1. CaW2Al4 (space group I4/mmm): r2SCAN closest Al–Al contact distance 2.64 angstrom, closest W–W contact distance 2.66 angstrom, dNN(Ca–Al) 2.90 angstrom